Simulation summary

| compound | space group | case | functional | result |
|---|---|---|---|---|
| TaMo3Ge4Si4 | Pm | neutral C interstitial, 24-atom cell | HSE06 | density of electronic states g(E) within roughly 0.4 eV on either side of the Fermi level 0.108 states/eV per atom |
| monoclinic Pt₄Ni₃Al₂ | No. 12 | neutral aluminum antisite on the nickel site (Al_Ni) (next to 3 Al, 3 Ni and 6 Pt), supercell size: 36 atoms | PBEsol | density of electronic states g(E) within roughly 0.4 eV on either side of the Fermi level 0.891 states/eV per atom |
| Hf3TaNb3C7 | Cm | - | HSE06 | density of electronic states g(E) within roughly 0.4 eV on either side of the Fermi level 0.227 states/eV per atom |
| Al3BN2P2 | P3m1 | neutral H interstitial, 32-atom cell | HSE06 | density of electronic states g(E) within roughly 0.4 eV on either side of the Fermi level 0.045 states/eV per atom |
| triclinic Au₅Ag₂ | No. 2 | neutral silver vacancy (V_Ag), supercell size: 28 atoms | PBEsol | density of electronic states g(E) within roughly 0.4 eV on either side of the Fermi level 0.284 states/eV per atom |
| Pt2Si | P31m | Au substituting for Pt (11-fold site), 1 in 18 | AM05 | density of electronic states g(E) within roughly 0.4 eV on either side of the Fermi level 0.141 states/eV per atom |
| monoclinic Sn₂Si₃ | No. 8 | substitutional indium impurity at the tin site (In_Sn) (site 1 of 4), substituted fraction x = 1/12 | r2SCAN+SOC | density of electronic states g(E) within roughly 0.4 eV on either side of the Fermi level 0.086 states/eV per atom |
| monoclinic SnSi₆C₄Ge₃ | No. 8 | - | HSE06 | density of electronic states g(E) within roughly 0.4 eV on either side of the Fermi level 0.106 states/eV per atom |
| rhombohedral Sc₄PdNi₃ | No. 166 | substitutional gold impurity at the palladium site (Au_Pd), substituted fraction x = 1/4 | HSE03 | density of electronic states g(E) within roughly 0.4 eV on either side of the Fermi level 0.563 states/eV per atom |
| trigonal ZrTi₃Zn₈ | No. 156 | substitutional copper impurity at the zinc site (Cu_Zn) (site 1 of 4), substituted fraction x = 1/24 | r2SCAN | density of electronic states g(E) within roughly 0.4 eV on either side of the Fermi level 0.450 states/eV per atom; spin polarization near the Fermi level -5.02 %; total spin moment m_s of the cell 16.63 μ_B; maximum spin magnetic moment on a single atom 1.447 μ_B |
| hexagonal barium disilicide (BaSi₂) | No. 191 | substitutional gold impurity at the silicon site (Au_Si), substituted fraction x = 1/24 | PBEsol | density of electronic states g(E) within roughly 0.4 eV on either side of the Fermi level 0.492 states/eV per atom |
| γ-molybdenum monocarbide | - | substitutional lithium impurity at the molybdenum site (Li_Mo), substituted fraction x = 1/18 | r2SCAN+rVV10 | density of electronic states g(E) within roughly 0.4 eV on either side of the Fermi level 0.278 states/eV per atom |